1. Ba3Ta2CrO9 [P-3m1], +1% uniaxial strain along [0001]: DFT (PBEsol) density of states N(E) averaged over approximately E$_{F}$ ± 0.4 eV 0.134 states/eV per atom, spin polarisation in the vicinity of the Fermi level -77.51 %, max. atomic spin moment m$_{s}$ 2.054 μ_B, ΔE vs. the undeformed cell 1.008 meV atom⁻¹, uniaxial tensile stress (negative in compression) 2.473 GPa
2. NiCo$_{2}$Al$_{3}$ [I4/mmm]: PET-OMat-S (machine-learned potential) formation energy per atom -0.61 eV/atom
3. SiNH$_{6}$F [R3m]: HSE06+D3 computed energy band gap 6.64 eV
4. CsNa$_{2}$Cl$_{3}$ [P$\bar{3}$m1]: RPA@r2SCAN (remark: doubtful: it includes the strain energy of another functional's geometry) formation energy per atom -2.14 eV/atom
5. Ga$_{4}$Al$_{4}$TeSe$_{7}$ [P3m1], -0.75% equibiaxial strain in (0001): r2SCAN+D3(BJ) orientationally averaged effective hole mass (harmonic average) 0.278 m_e, ΔE vs. the undeformed cell 1.194 meV atom⁻¹, mean in-plane stress σ$_{∥}$ (positive = tensile) -0.928 GPa
6. CdHfO3 [R-3]: HLE17 electron band mass 0.53 m_e
7. V$_{4}$Co$_{5}$Sb$_{5}$ [I$\bar{4}$], +1% equibiaxial strain in (100): DFT (PBEsol) average volume per atom 16.6 Å^3/atom
8. ordered Y$_{2}$Se$_{0.5}$Te$_{2.5}$ [C2/m], +1.2% equibiaxial strain in (010): hybrid DFT (HSE06) computed direct gap E$_{g}$,dir 0.436 eV, ΔE vs. the undeformed cell 2.082 meV atom⁻¹, mean in-plane stress σ$_{∥}$ (positive = tensile) 0.805 GPa
9. Rb$_{2}$MgBr$_{2}$Cl$_{2}$ [I4/mmm]: r2SCAN+SOC average volume per atom 30.8 Å^3/atom
10. VTiMoS$_{6}$ [P3m1], at the lattice parameters of WTiMoS$_{6}$: rVV10 magnetic moment per atom 0.10 μB/atom
11. BSe [Fmm2]: PET-MAD-S 1.6+D3(BJ) (machine-learned potential) average volume per atom 16.0 Å^3/atom
12. K$_{3}$SeO$_{4}$F [I4/mcm]: DFT (r2SCAN) unit-cell edge length a 7.276 Å, c-axis length 11.45 Å, D$_{calc}$ 3.061 g/cc, mean distance to the closest neighbouring atom 2.122 Å
13. MnLi2SiTe4 [I-42m]: PET-OMat-S (machine-learned potential) elastic stiffness c44 13.58 GPa, Poisson's ratio (Voigt–Reuss–Hill average) 0.309, isotropic aggregate V$_{P}$ 3.261 km/s, polycrystalline transverse sound velocity 1.715 km/s, θ$_{D}$ from elastic constants 183.8 K
14. LaGaAsBi [C222$_{1}$]: DFT (r2SCAN) unit-cell edge length a 4.306 Å, unit cell dimension b 22.94 Å, c-axis length 4.328 Å, D$_{calc}$ 7.652 g/cc, mean distance to the closest neighbouring atom 2.876 Å, distance from lanthanum to the closest atom in its first coordination shell 3.222 Å
15. RuMn$_{2}$Al$_{3}$ [P4/mmm]: WC (remark: doubtful: it includes the strain energy of another functional's geometry) formation energy per atom -0.35 eV/atom
16. TaNbO [P4mm]: rVV10 formation energy per atom -1.15 eV/atom
17. W2RuPt9 [P4/mmm]: hybrid DFT (HSE06) average volume per atom 15.0 Å^3/atom
18. χ-WCo$_{3}$, spin-paired calculation: LDA (VWN) (remark: doubtful: it includes the strain energy of another functional's geometry) energy difference ΔE relative to the calculation started from ferromagnetic (FM) order -1.25 meV per Co atom
19. ScNiCr$_{2}$O$_{6}$ [R3], -2.4% strain applied along the [11$\bar{2}$0] axis: DFT (r2SCAN) average volume per atom 9.9 Å^3/atom
20. LaPdZn [Pnma], -2% strain applied along the [001] axis: DFT (PBEsol) density of states N(E) averaged over approximately E$_{F}$ ± 0.4 eV 0.664 states/eV per atom, ΔE vs. the undeformed cell 1.200 meV atom⁻¹, uniaxial tensile stress (negative in compression) -0.688 GPa
21. CoPd$_{4}$In$_{3}$ [P2/m]: HSE12 computed energy band gap 0.00 eV
22. tetradymite-type Sb$_{2}$SeTe$_{2}$, under +1.8% shear between [1$\bar{1}$00] and [0001]: HSE06+D3 mean distance to the closest neighbouring atom 2.965 Å, distance from selenium to the closest atom in its first coordination shell 2.991 Å, longest Se–X distance (X = first-shell neighbor) 2.997 Å
23. Mn$_{3}$P [Cmcm], -2.4% strain along [010], no Poisson relaxation: DFT (PBEsol) mean distance to the closest neighbouring atom 2.225 Å, distance from manganese to the closest atom in its first coordination shell 2.166 Å, longest Mn–X distance (X = first-shell neighbor) 2.649 Å
24. Sc$_{2}$Pt$_{6}$B [Fm$\bar{3}$m]: AM05 computed energy band gap 0.00 eV